When interstitial He in CsPt8Si8 in C2/m is calculated with r²SCAN, the binding energy of one added He atom is -0.17 eV, the volume that one added He atom takes up is 1.0 Å³ and the change of the cell's net moment with one He atom added is 0.00 μB.
When calcite-type aluminium orthoborate is calculated with HSE06, the calculated band gap is 7.94 eV.
We ran HSE06 on barium digermanide (BaGe2) in P4_332 and found that its calculated least direct gap is 0.55 eV and its calculated band gap with spin-orbit coupling is 0.44 eV. As measured, BaGe2 (orthorhombic, Pnma) has a band gap of 1.0 eV.
We ran r²SCAN on Zr3Al2 in P4_2/mnm (elements: metals) and found that its energy of the cheapest swap of two unlike atoms is 1.70 eV.
We ran r²SCAN on the (0001) surface plane of MnAg3In2 in P-3m1 and found that its work function is 3.86 eV.
When the (100) surface plane of MgSi2O5 in Ima2 is calculated with r²SCAN (remark: may be polar), the surface energy is 3.77 J/m2.
When Mn2InN in P6_3/mmc is calculated with PBEsol, the shear modulus is 86 GPa and the Young's modulus is 220 GPa.
When Ba3Si6O9N4 in P3 is calculated with r²SCAN, the magnetic moment is 0.00 μB/atom.
When YCr4Ga8 in I4/mmm is calculated with r²SCAN, the density is 6.74 g/cm³, the energy above competing phases is 21 meV/atom, the cohesive energy is 3.39 eV/atom and the states at Fermi level is 0.37 per eV per atom.
When the (0001) surface of Re3Pt4 in P63/m is calculated with r²SCAN, the work function is 5.34 eV.
When NaV11S2 in P4/mmm is calculated with r²SCAN, the formation energy is -0.34 eV/atom.
When Pb3Zr2TiO12 in Pc is calculated with HSE06, the calculated band gap is 1.63 eV.
When sulvanite-type Cu3TaS4 in P-43m is calculated with the study of doping limits (r2SCAN, against HSE06's band edges), the p-type doping limit above the valence-band top is -0.24 eV and the n-type doping limit below the conduction-band bottom is 0.94 eV.
When CuAlO2 in Pna21 is calculated with r²SCAN, the calculated band gap is 0.79 eV.
When Ac2Si2S7 in Pc is calculated with r²SCAN, the formation energy is -1.63 eV/atom.
We ran r2SCAN+rVV10 on the (001) surface plane of Ra2PO2N2H in P2_12_12_1 and found that its semilocal electron affinity is -1.07 eV and its semilocal ionisation energy is 2.76 eV.
When Sc35GeN32 in P3m1 is calculated with r²SCAN (remark: the magnetic order is undecided), the magnetic moment is 0.01 μB/atom.
We ran HSE06 on Li4ZnTeO6 in C2/c and found that its calculated band gap is 4.95 eV.
We ran PBEsol on KScO2 in R-3m and found that its volume is 13.4 Å³/atom.
We ran r²SCAN on CaHf2B6 in P6/mmm and found that its formation energy is -0.80 eV/atom.
We ran r²SCAN on CuZnSc2GaO6 in C2/m and found that its volume is 11.8 Å³/atom.
When Ni2SiP in P2_1/m is calculated with r²SCAN, the volume is 12.2 Å³/atom.
When elemental antimony (Sb) in P-3m1 is calculated with r2SCAN+D4, the magnetic moment is 0.00 μB/atom.
When Mn15TcN16 in Im-3m is calculated with r²SCAN, the shear modulus is 123 GPa and the Young's modulus is 311 GPa.